Calculated properties

At the DFT-r2SCAN level, the (110) surface plane of MnPd₂Li (Fm3̄m) (4.3 Å film) shows a net magnetic moment of 1.20 μB/atom.